First-principles data

Within HSE06, CaO2P2Sc2Sr (No. 6) (remark: doubtful: the cell and its end members may not have kept one structure) is found to have a SrScPO–CaScPO mixing energy (Pmc21 endmembers as reference) of 24.77 meV per atom.